[a collision-limit estimate on ωB97M-V//PBE0-D3(BJ)] gas-phase reaction Hf(OMe)4(NH2Me) → Hf(OMe)4 + MeNH2 (remark: not checked against measurements): common logarithm of an upper bound on the high-pressure-limit rate constant in s⁻¹ at 200 °C = 9.6, common logarithm of an upper bound on the high-pressure-limit rate constant in s⁻¹ at 300 °C = 10.9, common logarithm of an upper bound on the high-pressure-limit rate constant in s⁻¹ at 400 °C = 11.8
[a collision-limit estimate on ωB97M(2)//PBE0-D3(BJ)] gas-phase reaction WCl3(OH)3 → WCl2(OH)3 + Cl (remark: not checked against measurements): common logarithm of an upper bound on the high-pressure-limit rate constant in s⁻¹ at 200 °C = -9.4, common logarithm of an upper bound on the high-pressure-limit rate constant in s⁻¹ at 300 °C = -4.8, common logarithm of an upper bound on the high-pressure-limit rate constant in s⁻¹ at 400 °C = -1.5
[a collision-limit estimate on PBE0-D3(BJ)] the gas-phase reaction VMe4 → VMe3 + Me (remark: not checked against measurements): common logarithm of an upper bound on the high-pressure-limit rate constant in s⁻¹ at 200 °C = -5.1, common logarithm of an upper bound on the high-pressure-limit rate constant in s⁻¹ at 300 °C = -1.0, common logarithm of an upper bound on the high-pressure-limit rate constant in s⁻¹ at 400 °C = 1.8
[a collision-limit estimate on PBE0-D3(BJ)] gas-phase reaction ScCl2(SH) → ScCl2 + SH (remark: not checked against measurements): common logarithm of an upper bound on the high-pressure-limit rate constant in s⁻¹ at 200 °C = -24.4, common logarithm of an upper bound on the high-pressure-limit rate constant in s⁻¹ at 300 °C = -17.1, common logarithm of an upper bound on the high-pressure-limit rate constant in s⁻¹ at 400 °C = -12.0
[a collision-limit estimate on r2SCAN-D4//PBE0-D3(BJ)] gas-phase reaction SnCl2(C2H4) → SnCl2 + C2H4 (remark: not checked against measurements; a ligand is only loosely held): common logarithm of an upper bound on the high-pressure-limit rate constant in s⁻¹ at 200 °C = 12.9
[a collision-limit estimate on CCSD(T)//PBE0-D3(BJ)] gas-phase reaction [Sc(SH)3]2 → 2 Sc(SH)3 (remark: not checked against measurements): common logarithm of an upper bound on the high-pressure-limit rate constant in s⁻¹ at 200 °C = -6.0, common logarithm of an upper bound on the high-pressure-limit rate constant in s⁻¹ at 300 °C = -1.4, common logarithm of an upper bound on the high-pressure-limit rate constant in s⁻¹ at 400 °C = 1.8
[a collision-limit estimate on PBE0-D3(BJ)] the gas-phase reaction Ag(hfac)(thf) → Ag(hfac) + THF, hfac: hexafluoroacetylacetonato, thf: tetrahydrofuran (remark: not checked against measurements): common logarithm of an upper bound on the high-pressure-limit rate constant in s⁻¹ at 200 °C = 10.2, common logarithm of an upper bound on the high-pressure-limit rate constant in s⁻¹ at 300 °C = 11.7, common logarithm of an upper bound on the high-pressure-limit rate constant in s⁻¹ at 400 °C = 12.8
[a collision-limit estimate on CCSD(T)//PBE0-D3(BJ)] gas-phase reaction GaMe2(dmae) → GaMe2 + dmae, dmae: 2-dimethylaminoethoxo (remark: not checked against measurements): common logarithm of an upper bound on the high-pressure-limit rate constant in s⁻¹ at 200 °C = -32.7, common logarithm of an upper bound on the high-pressure-limit rate constant in s⁻¹ at 300 °C = -23.4, common logarithm of an upper bound on the high-pressure-limit rate constant in s⁻¹ at 400 °C = -16.9
[a collision-limit estimate on PBE0-D3(BJ)] gas-phase reaction AlH3 → AlH2 + H (remark: not checked against measurements): common logarithm of an upper bound on the high-pressure-limit rate constant in s⁻¹ at 200 °C = -19.8, common logarithm of an upper bound on the high-pressure-limit rate constant in s⁻¹ at 300 °C = -13.4, common logarithm of an upper bound on the high-pressure-limit rate constant in s⁻¹ at 400 °C = -8.9
[a collision-limit estimate on r2SCAN-D4//PBE0-D3(BJ)] the gas-phase reaction Zr(SiH3)Cl3 → Zr(SiH3)Cl2 + Cl (remark: not checked against measurements): common logarithm of an upper bound on the high-pressure-limit rate constant in s⁻¹ at 200 °C = -37.8, common logarithm of an upper bound on the high-pressure-limit rate constant in s⁻¹ at 300 °C = -28.1, common logarithm of an upper bound on the high-pressure-limit rate constant in s⁻¹ at 400 °C = -21.3
[a collision-limit estimate on CCSD(T)//PBE0-D3(BJ)] gas-phase reaction [Ga(OMe)3]2 → 2 Ga(OMe)3 (remark: not checked against measurements): common logarithm of an upper bound on the high-pressure-limit rate constant in s⁻¹ at 200 °C = -3.3, common logarithm of an upper bound on the high-pressure-limit rate constant in s⁻¹ at 300 °C = 0.7, common logarithm of an upper bound on the high-pressure-limit rate constant in s⁻¹ at 400 °C = 3.5
[a collision-limit estimate on CCSD(T)//PBE0-D3(BJ)] the gas-phase reaction TaF4(OSiMe3) → TaF4 + OSiMe3 (remark: not checked against measurements): common logarithm of an upper bound on the high-pressure-limit rate constant in s⁻¹ at 200 °C = -40.5, common logarithm of an upper bound on the high-pressure-limit rate constant in s⁻¹ at 300 °C = -30.1, common logarithm of an upper bound on the high-pressure-limit rate constant in s⁻¹ at 400 °C = -22.8